{"formula": "Heusler Co2MnGa", "sg": "Fm-3m", "case": "Zn substituting for Mn, 1 in 8", "xc": "GGA-PBEsol", "average DOS within approximately ±0.4 eV of the Fermi level [states/eV per atom]": 0.781, "spin polarization near the Fermi level [%]": 46.03, "maximum site-projected spin moment [μ_B]": 2.616}
{"formula": "Si₈Ta₂TiV", "sg": "C2, No. 5", "case": "neutral Hᵢ center, 36 atoms per supercell", "xc": "rev-vdW-DF2", "average DOS within approximately ±0.4 eV of the Fermi level [states/eV per atom]": 0.434}
{"formula": "1T'-tantalum ditelluride", "case": "Bi(Te) center (site 3 of 3), 1-in-18 replacement", "xc": "rVV10", "average DOS within approximately ±0.4 eV of the Fermi level [states/eV per atom]": 0.478}
{"formula": "AlAuNiZr", "sg": "P6̄m2, No. 187", "case": "neutral V(Au) center, 32 atoms per supercell", "xc": "HSE06", "average DOS within approximately ±0.4 eV of the Fermi level [states/eV per atom]": 0.390}
{"formula": "Al₃Pt₂", "sg": "P3̄m1, No. 164", "case": "In(Pt) center, dopant: In, 3.57%", "xc": "optB88-vdW", "average DOS within approximately ±0.4 eV of the Fermi level [states/eV per atom]": 0.170}
{"formula": "CNTi₂", "sg": "P3m1, No. 156", "case": "vanadium dopant on a titanium site (site 6 of 6), 1-in-24 replacement", "xc": "r²SCAN", "average DOS within approximately ±0.4 eV of the Fermi level [states/eV per atom]": 0.285, "spin polarization near the Fermi level [%]": 1.56, "maximum site-projected spin moment [μ_B]": 1.590}
{"formula": "AgAl₇La₂", "sg": "P4̄m2, No. 115", "case": "neutral V(Al) center (site 3 of 5), 40 atoms per supercell", "xc": "r2SCAN+D3(BJ)-ATM+SOC", "average DOS within approximately ±0.4 eV of the Fermi level [states/eV per atom]": 0.296}
{"formula": "Y3ZrRh4", "sg": "P4/mmm", "case": "neutral Rh vacancy (8-fold site), 32-atom cell", "xc": "r²SCAN", "average DOS within approximately ±0.4 eV of the Fermi level [states/eV per atom]": 0.569}
{"formula": "Nb4W5Mo", "sg": "P4/mmm", "case": "Ta substituting for Nb (site 1 of 2), 25% Ta", "xc": "LAK", "average DOS within approximately ±0.4 eV of the Fermi level [states/eV per atom]": 0.612}
{"formula": "CHf₂N₅Nb₄", "sg": "P3m1, No. 156", "case": "neutral V(N) center (site 1 of 5), 48 atoms per supercell", "xc": "HSE06", "average DOS within approximately ±0.4 eV of the Fermi level [states/eV per atom]": 0.255}
{"formula": "VRu2Zn", "sg": "Fm-3m", "case": "neutral V vacancy, 32-atom cell", "xc": "N12", "average DOS within approximately ±0.4 eV of the Fermi level [states/eV per atom]": 0.912}
{"formula": "Al₃Hf₂Rh", "sg": "R3̄m, No. 166", "case": "Au(Rh) center, 1-in-4 replacement", "xc": "HSE03", "average DOS within approximately ±0.4 eV of the Fermi level [states/eV per atom]": 0.567}
{"formula": "HfNi₄Rh", "sg": "F4̄3m, No. 216", "case": "Pt(Rh) center, 1-in-4 replacement", "xc": "r2SCAN+SOC", "average DOS within approximately ±0.4 eV of the Fermi level [states/eV per atom]": 1.158}
{"formula": "Ag2NiO2", "sg": "R-3m", "case": "N substituting for O, 25% N", "xc": "GGA-PBEsol", "average DOS within approximately ±0.4 eV of the Fermi level [states/eV per atom]": 0.339, "spin polarization near the Fermi level [%]": 24.34, "net spin magnetic moment per cell [μ_B]": 0.477, "maximum site-projected spin moment [μ_B]": 0.347}
{"formula": "CuMg₅Ni₂O₈", "sg": "P4/mmm, No. 123", "xc": "MS1", "remark": "doubtful", "average DOS within approximately ±0.4 eV of the Fermi level [states/eV per atom]": 0.067, "spin polarization near the Fermi level [%]": 76.90, "maximum site-projected spin moment [μ_B]": 1.705}
{"formula": "C₆Ge₂Si₅Sn₃", "sg": "P1, No. 1", "case": "B(C) center (site 4 of 6), 1-in-12 replacement", "xc": "HSE06", "average DOS within approximately ±0.4 eV of the Fermi level [states/eV per atom]": 0.024}